Simulation summary

r2SCAN predicts that orthorhombic Be1 Mn1 Ta1 (Cmcm) has a formation energy of -0.15 eV atom⁻¹. r2SCAN gives cubic Al2 Ni1 Tc1 (Fm-3m) a formation energy of -0.54 eV atom⁻¹. r2SCAN predicts that BaFe2TeSe2 (Pm) has a formation energy of -1.00 eV atom⁻¹. r2SCANh predicts that monoclinic HgSO4 (mercuric sulfate) (C2/c) has a formation energy of -1.13 eV atom⁻¹. Experimentally, HgSO4 (orthorhombic, Pmn21) has a formation enthalpy of -1.216 eV/atom (298 K). r2SCAN predicts that LiPdIrF6 (P-31c) has a formation energy of -1.89 eV atom⁻¹. r2SCAN+rVV10 predicts that orthorhombic C2 N2 O2 Sr1 (Fdd2) has a formation energy of -1.29 eV atom⁻¹. r2SCAN+rVV10 predicts that tetragonal Br1 Ce2 O1 (I-4m2) has a formation energy of -2.17 eV atom⁻¹. r2SCAN+rVV10 gives monoclinic Cu2 I1 O6 (C2/c) a formation energy of -0.48 eV atom⁻¹. r2SCAN+rVV10 predicts that monoclinic F4 O1 Os1 Rb1 (C2/m) has a formation energy of -2.27 eV atom⁻¹. r2SCAN gives orthorhombic Ga2 Ru3 W1 (Cmcm) (NM calculation) a formation energy of -0.31 eV atom⁻¹. r2SCANh gives tetragonal Li3 Na3 O1 S2 (I-4m2) a formation energy of -1.37 eV atom⁻¹. HSE06 gives tetragonal SrHCl (strontium hydride chloride) (P4/nmm) a formation energy of -1.69 eV atom⁻¹. PBE gives hexagonal Eu1 Mg2 (P6/mmm) a formation energy of -0.08 eV atom⁻¹. r2SCAN predicts that hexagonal B1 Be1 Ir1 (P6_3mc) has a formation energy of -0.26 eV atom⁻¹. r2SCAN+U gives triclinic Cr2 Cs1 F6 (P-1) a formation energy of -3.00 eV atom⁻¹. PBE predicts that tetragonal Ru2 Si2 Sr1 (I4/mmm) (NM calculation) has a formation energy of -0.66 eV atom⁻¹. r2SCAN predicts that hexagonal Ga3 Ni1 Sc2 (P6_3/mmc) has a formation energy of -0.63 eV atom⁻¹. r2SCAN gives triclinic Au1 Cd1 F7 (P-1) a formation energy of -1.51 eV atom⁻¹. PBE gives trigonal ZnSO4 (zinc sulfate) (P3_121) a formation energy of -1.40 eV atom⁻¹. As measured, ZnSO4 (Pnma) has a formation enthalpy of -978.55 kJ/mol (298 K). PBE gives tetragonal Ba3 Cr1 S5 (I4/mcm) a formation energy of -1.63 eV atom⁻¹. r2SCAN+rVV10 predicts that rhombohedral H6 I1 Na1 O7 (R3) has a formation energy of -0.97 eV atom⁻¹. r2SCAN predicts that K2SiAs2 (Ibam) has a formation energy of -0.59 eV atom⁻¹. r2SCAN gives hexagonal Cr3 Cs1 S3 (P6_3/m) a formation energy of -1.01 eV atom⁻¹. PBE predicts that hexagonal B4 Ga1 Ti3 (P-6m2) has a formation energy of -0.92 eV atom⁻¹.